Simulation summary

| compound | case | method | remark | energy of the heaped or upright form less the flat-lying form [eV] |
|---|---|---|---|---|
| a 5-atom Ni cluster on Ru(0001), with a quarter layer of O in hcp hollows (2×2) | unreacted with the surface | r²SCAN+rVV10 | this method missed its lab check; rests on an intact structure that is metastable against reacting with the surface; the slab's magnetism may be an artefact | 0.80 |
| a 4-atom Ta cluster on bare α-Al2O3(0001) | unreacted with the surface | PBEsol | the same calculation in r2SCAN+rVV10 missed its lab check; the flat form isn't level | 0.61 |